Crystal & System & Theory & Remark & Quadrupole coupling C_Q of ¹⁷O [MHz] \\
\hline
am-InGaZnO₄ & O atom (bonded to 2 In and 1 Zn; 2.50 Å from the defect) at interstitial H (charge +1; as a hydroxyl; nearest metals Zn at 2.5 Å, Ga at 2.5 Å, In at 2.6 Å, In at 3.4 Å and In at 3.4 Å) & LAK on r2SCAN geometries & such values missed their lab check; a learned potential made the glass & 3.43 \\